DFT results

compound, symmetry, case, theory, remark, highest zone-center phonon frequency [cm-1]
Mo2CrLi3O6, #12, -, PBEsol, not the ground state; without LO-TO splitting, 651
Ga2CdNb, #123, at the lattice parameters of HfCdGa2, PET-OMat-S (machine-learned potential), without LO-TO splitting, 184
TaZr2SiC4, #156, "(11-20)-plane biaxial strain: +3%, cell clamped out of plane", MACE-MPA-0 (machine-learned potential), without LO-TO splitting, 608
NiCoZrSi2, #119, "ε = +2% along [001], all other strain components zero", r²SCAN, without LO-TO splitting, 467
HgMg2N2, #139, -, r²SCAN, without LO-TO splitting, 649
CuNa2AsS4, #121, -, r²SCAN, without LO-TO splitting, 379
Cu2ThK2S4, #12, "(100)-plane biaxial strain: +1.5%, cell clamped out of plane", PBEsol, without LO-TO splitting, 306
Al4CoRu2, #166, "ε = +2% along [11-20], all other strain components zero", PET-OMat-S (machine-learned potential), without LO-TO splitting, 333
Ag2GeS2Te, #36, under +3% shear between [010] and [001], PET-MAD-S 1.6 (machine-learned potential), without LO-TO splitting, 377
Ir3In, I4/mmm, -, PET-OMAD-S (machine-learned potential), without LO-TO splitting, 217
AlV3Nb2, #166, "(11-20) biaxial strain, ε = -2.4%", PBEsol, without LO-TO splitting, 490
Pt5AlGe, P4/mmm, -, PBEsol, without LO-TO splitting, 253
Sn2Rh, #140, "(001)-plane biaxial strain: +2%, cell clamped out of plane", MACE-MPA-0 (machine-learned potential), without LO-TO splitting, 144
IrPtAl2, Fm-3m, -, MACE-MPA-0 (machine-learned potential), without LO-TO splitting, 283
Ti2ZrTe6, #162, -, HSE06+D3(BJ), without LO-TO splitting, 289
Zn3CaSeTeS2, #25, -, PBEsol, without LO-TO splitting, 316